Computed values

Calculations on In5Ga2N7 [No. 160] with PET-MAD-S 1.6+D3(BJ) (machine-learned potential) yield a ΔEf of -0.25 eV atom⁻¹. With LDA, we obtain for TaNbW2Se7Te [No. 8] (remark: doubtful: it includes the strain energy of another functional's geometry) a ΔEf of -0.65 eV atom⁻¹. Calculations on Fe2Sc3InS8 [No. 166] with MACE-MPA-0 (machine-learned potential) yield a ΔEf of -1.14 eV atom⁻¹. Calculations on SrCaZrRuO6 [No. 82] with SevenNet-0 (machine-learned potential) yield a ΔEf of -2.51 eV atom⁻¹. With LDA, we obtain for BiSb3Se2Te4 [No. 8] (remark: doubtful: it includes the strain energy of another functional's geometry) a ΔEf of -0.13 eV atom⁻¹. With LDA, we obtain for PbSbAsO6 [No. 149] (remark: doubtful: it includes the strain energy of another functional's geometry) a ΔEf of -1.42 eV atom⁻¹. With PET-OMAD-S (machine-learned potential), we obtain for AlGa3P2As2 [No. 6] a ΔEf of -0.39 eV atom⁻¹. Calculations on a two-dimensional (2D) nanosheet of ZnBi2Te4 [No. 166] (number of layers: 1) with rev-vdW-DF2 yield a ΔEf of -0.16 eV atom⁻¹. Calculations on a two-dimensional (2D) nanosheet of ScGe2SbSe5 [No. 156] (number of layers: 1) with rev-vdW-DF2 yield a ΔEf of -0.61 eV atom⁻¹. Calculations on Mo3W3CoIr [No. 146] with LDA (remark: doubtful: it includes the strain energy of another functional's geometry) yield a ΔEf of 0.05 eV atom⁻¹. With GGA-PBEsol, we obtain for Sc3AlIn2N6 [Pmm2] a ΔEf of -1.12 eV atom⁻¹. Calculations on HfSnS2Se2 [No. 8] with PET-OMAD-S (machine-learned potential) yield a ΔEf of -0.88 eV atom⁻¹. With r²SCAN, we obtain for In4AsP3 [No. 215] a ΔEf of -0.38 eV atom⁻¹. Calculations on Y2ZnHg [No. 225] with PET-OMat-S (machine-learned potential) yield a ΔEf of -0.43 eV atom⁻¹. Calculations on Bi2SbGaTe6 [No. 8] with LDA (remark: doubtful: it includes the strain energy of another functional's geometry) yield a ΔEf of -0.13 eV atom⁻¹. With LDA, we obtain for SnGeSe3S [Pm] a ΔEf of -0.29 eV atom⁻¹. Calculations on ZrPtS2Te2 [No. 6] with GGA-PBE (remark: doubtful: it includes the strain energy of another functional's geometry) yield a ΔEf of -0.72 eV atom⁻¹. Calculations on TaNbAsP [Imm2] with LDA (remark: doubtful: it includes the strain energy of another functional's geometry) yield a ΔEf of -0.86 eV atom⁻¹. With MACE-MPA-0 (machine-learned potential), we obtain for L12 PdCu3 [Pm-3m] a ΔEf of -0.11 eV atom⁻¹. Calculations on FeAlGaF9 [No. 156] with GGA-PBE yield a ΔEf of -2.74 eV atom⁻¹. With r²SCAN, we obtain for Hf3ZrN4 [No. 47] a ΔEf of -1.99 eV atom⁻¹. With r2SCAN+D3(BJ)-ATM, we obtain for Ga4TeSe2S [Cm] a ΔEf of -0.62 eV atom⁻¹. Calculations on SnSi4C5 [No. 156] with PBE+D3 (remark: doubtful: it includes the strain energy of another functional's geometry) yield a ΔEf of 0.06 eV atom⁻¹. Calculations on chalcopyrite copper aluminum sulfide [No. 122] with GGA-PBE (remark: doubtful: it includes the strain energy of another functional's geometry) yield a ΔEf of -0.81 eV atom⁻¹. With PET-OMat-S (machine-learned potential), we obtain for MgSb2 [No. 11] a ΔEf of -0.06 eV atom⁻¹. Calculations on GaSc2AlO6 [No. 146] with SevenNet-0 (machine-learned potential) yield a ΔEf of -2.98 eV atom⁻¹. Calculations on Al7P3Sb3As [No. 1] with vdW-DF-cx (remark: doubtful: it includes the strain energy of another functional's geometry) yield a ΔEf of -0.37 eV atom⁻¹. With GGA-PBEsol, we obtain for tantalum digermanide [No. 180] a ΔEf of -0.32 eV atom⁻¹. With r²SCAN, we obtain for SnSi5 [No. 10] a ΔEf of 0.09 eV atom⁻¹. With r2SCAN+rVV10, we obtain for BiSbTe3 [No. 160] (remark: doubtful: it includes the strain energy of another functional's geometry) a ΔEf of -0.19 eV atom⁻¹. With PET-OMat-S+D3(BJ) (machine-learned potential), we obtain for sulvanite-type copper tantalum sulfide a ΔEf of -0.62 eV atom⁻¹. With PBE+D3(BJ), we obtain for Ga12TeS5Se6 [No. 157] a ΔEf of -0.60 eV atom⁻¹.